Simulation summary

With PBEsol, we obtain for Ga2AlAsSb2 [No. 156] an isotropic shear modulus μ (Hill approximation) of 31.15 GPa, a VRH-averaged elastic modulus E of 78.91 GPa, a C11 of 101.0 GPa, a C12 of 36.38 GPa, a C13 of 29.94 GPa and a C33 of 112.2 GPa.

Calculations on Al4As3P [No. 215] with PET-OMat-S (machine-learned potential) yield an isotropic shear modulus μ (Hill approximation) of 41.01 GPa, a VRH-averaged elastic modulus E of 103.1 GPa, a frequency of the highest optical mode at Γ in the computed cell of 385.4 1/cm, a formation energy referenced to the F-43m phases of AlP and AlAs of 4.990 meV per atom, a νH of 0.257 and an estimated Vickers hardness (empirical correlation) of 6.193 GPa.

With vdW-DF-cx, we obtain for AgGaOS [No. 25] an isotropic shear modulus μ (Hill approximation) of 15.28 GPa and a VRH-averaged elastic modulus E of 43.31 GPa.

With PET-MAD-S 1.6 (machine-learned potential), we obtain for B2GaAl2P5 [R3m] an isotropic shear modulus μ (Hill approximation) of 67.37 GPa, a VRH-averaged elastic modulus E of 165.0 GPa, a C11 of 183.6 GPa, a C12 of 48.66 GPa, a C13 of 47.74 GPa and a C33 of 252.0 GPa.

Calculations on rock-salt barium selenide with PBE yield an isotropic shear modulus μ (Hill approximation) of 21.19 GPa, a VRH-averaged elastic modulus E of 53.14 GPa, a C11 of 80.02 GPa, a C12 of 13.92 GPa, a C44 of 15.62 GPa and a νH of 0.254.

Calculations on Cd2SiGeAs4 [No. 82] with PBEsol yield an isotropic shear modulus μ (Hill approximation) of 30.55 GPa, a VRH-averaged elastic modulus E of 79.04 GPa, a frequency of the highest optical mode at Γ in the computed cell of 371.0 1/cm, a formation energy referenced to the I-42d phases of CdSiAs2 and CdGeAs2 of 0.126 meV per atom, a νH of 0.293 and a polycrystalline longitudinal elastic wave velocity vl of 4.424 km s⁻¹.

With PET-OMAD-S (machine-learned potential), we obtain for HfGeSi4N8 [No. 6] an isotropic shear modulus μ (Hill approximation) of 51.03 GPa, a VRH-averaged elastic modulus E of 141.0 GPa, a frequency of the highest optical mode at Γ in the computed cell of 1068 1/cm, a νH of 0.381, a polycrystalline longitudinal elastic wave velocity vl of 7.449 km s⁻¹ and a transverse wave speed cT in a polycrystalline solid of 3.266 km s⁻¹.

With SevenNet-l3i5+D3(BJ) (machine-learned potential), we obtain for ZnHfO3 [No. 12] an isotropic shear modulus μ (Hill approximation) of 45.72 GPa, a VRH-averaged elastic modulus E of 122.6 GPa, a frequency of the highest optical mode at Γ in the computed cell of 690.8 1/cm, a νH of 0.341, a polycrystalline longitudinal elastic wave velocity vl of 4.929 km s⁻¹ and a transverse wave speed cT in a polycrystalline solid of 2.424 km s⁻¹.

Calculations on AuCuSn2 [No. 149] with PET-OMAD-S (machine-learned potential) yield an isotropic shear modulus μ (Hill approximation) of 25.57 GPa, a VRH-averaged elastic modulus E of 69.74 GPa, a C11 of 108.5 GPa, a C12 of 77.92 GPa, a C13 of 59.23 GPa and a C33 of 161.7 GPa.

With SevenNet-0 (machine-learned potential), we obtain for SnGeSi2O8 [No. 1] an isotropic shear modulus μ (Hill approximation) of 21.44 GPa, a VRH-averaged elastic modulus E of 38.94 GPa, a frequency of the highest optical mode at Γ in the computed cell of 1126 1/cm, a νH of -0.092, a polycrystalline longitudinal elastic wave velocity vl of 3.546 km s⁻¹ and a transverse wave speed cT in a polycrystalline solid of 2.611 km s⁻¹.

Calculations on Ca4SiGe7 [R3m] with PET-OMat-S (machine-learned potential) yield an isotropic shear modulus μ (Hill approximation) of 38.09 GPa, a VRH-averaged elastic modulus E of 90.47 GPa, a frequency of the highest optical mode at Γ in the computed cell of 298.7 1/cm, a formation energy referenced to the R-3m phases of CaSi2 and CaGe2 of 4.267 meV per atom, a νH of 0.187 and a polycrystalline longitudinal elastic wave velocity vl of 4.993 km s⁻¹.

With GFN1-xTB (tight binding), we obtain for Al5GaP3As3 [Cm] an isotropic shear modulus μ (Hill approximation) of 33.42 GPa, a VRH-averaged elastic modulus E of 86.18 GPa, a frequency of the highest optical mode at Γ in the computed cell of 393.7 1/cm, a formation energy referenced to the R3m phases of Al2PAs and Ga2PAs of -21.81 meV per atom, a νH of 0.289 and an estimated Vickers hardness (empirical correlation) of 5.047 GPa.

With PET-MAD-S 1.6 (machine-learned potential), we obtain for Cd8Zn4Se3S5Te4 [No. 1] an isotropic shear modulus μ (Hill approximation) of 17.61 GPa, a VRH-averaged elastic modulus E of 47.39 GPa, a frequency of the highest optical mode at Γ in the computed cell of 291.8 1/cm and a formation energy referenced to the Cm phases of Cd2ZnSe2Te and Cd2ZnS2Te of -0.156 meV per atom.

With rVV10, we obtain for Ga4Se3S [Cm] an isotropic shear modulus μ (Hill approximation) of 18.31 GPa, a VRH-averaged elastic modulus E of 46.08 GPa and a νH of 0.258.

Calculations on Zn5S2Se2Te [No. 44] with Stillinger-Weber (force field) yield an isotropic shear modulus μ (Hill approximation) of 29.42 GPa, a VRH-averaged elastic modulus E of 78.79 GPa, a νH of 0.339, a polycrystalline longitudinal elastic wave velocity vl of 4.955 km s⁻¹, a transverse wave speed cT in a polycrystalline solid of 2.445 km s⁻¹ and a θD from elastic constants of 288.1 K.

Calculations on Sb2STe2 [No. 11] with PET-MAD-S 1.6 (machine-learned potential) yield an isotropic shear modulus μ (Hill approximation) of 12.18 GPa, a VRH-averaged elastic modulus E of 30.47 GPa, a frequency of the highest optical mode at Γ in the computed cell of 250.7 1/cm, a νH of 0.251, a polycrystalline longitudinal elastic wave velocity vl of 2.579 km s⁻¹ and a transverse wave speed cT in a polycrystalline solid of 1.488 km s⁻¹.

Calculations on TaNbP2 [No. 7] with PBEsol yield an isotropic shear modulus μ (Hill approximation) of 120.3 GPa, a VRH-averaged elastic modulus E of 303.3 GPa, a νH of 0.260, a polycrystalline longitudinal elastic wave velocity vl of 6.426 km s⁻¹, a transverse wave speed cT in a polycrystalline solid of 3.659 km s⁻¹ and a θD from elastic constants of 485.5 K.

With PBEsol, we obtain for BiSb3Se2Te4 [No. 8] an isotropic shear modulus μ (Hill approximation) of 21.01 GPa and a VRH-averaged elastic modulus E of 52.20 GPa.

Calculations on In3GaP4 [P-43m] with PET-MAD-S 1.6+D3(BJ) (machine-learned potential) yield an isotropic shear modulus μ (Hill approximation) of 35.25 GPa, a VRH-averaged elastic modulus E of 90.58 GPa, a formation energy referenced to the F-43m phases of InP and GaP of 17.47 meV per atom, a νH of 0.285, an estimated Vickers hardness (empirical correlation) of 5.323 GPa and a polycrystalline longitudinal elastic wave velocity vl of 5.008 km s⁻¹.

Calculations on Ag2NiSn [No. 31] with SevenNet-l3i5 (machine-learned potential) yield an isotropic shear modulus μ (Hill approximation) of 19.48 GPa and a VRH-averaged elastic modulus E of 55.01 GPa.

Calculations on MnZrO3 [No. 161] with PET-OMat-S (machine-learned potential) (remark: not the ground state) yield an isotropic shear modulus μ (Hill approximation) of 64.98 GPa, a VRH-averaged elastic modulus E of 171.6 GPa, a C11 of 260.9 GPa, a C12 of 134.9 GPa, a C13 of 109.5 GPa and a C33 of 218.1 GPa.

Calculations on Y3Sb2P [No. 71] with MACE-MPA-0 (machine-learned potential) yield an isotropic shear modulus μ (Hill approximation) of 42.26 GPa, a VRH-averaged elastic modulus E of 104.8 GPa, a frequency of the highest optical mode at Γ in the computed cell of 226.2 1/cm, a formation energy referenced to the Fm-3m phases of YSb and YP of 43.78 meV per atom, a νH of 0.240 and a polycrystalline longitudinal elastic wave velocity vl of 4.760 km s⁻¹.

Calculations on Co3Ag [No. 221] with MACE-MPA-0 (machine-learned potential) yield an isotropic shear modulus μ (Hill approximation) of 73.41 GPa, a VRH-averaged elastic modulus E of 192.2 GPa, a frequency of the highest optical mode at Γ in the computed cell of 222.2 1/cm, a ΔE_mix vs. Fm-3m Ag and Fm-3m Co of 367.7 meV per atom, a νH of 0.309 and a polycrystalline longitudinal elastic wave velocity vl of 5.325 km s⁻¹.

Calculations on Ag3AuHg4Te4I4 [No. 6] with PET-OMAD-S (machine-learned potential) yield an isotropic shear modulus μ (Hill approximation) of 7.22 GPa, a VRH-averaged elastic modulus E of 19.12 GPa and a frequency of the highest optical mode at Γ in the computed cell of 190.5 1/cm.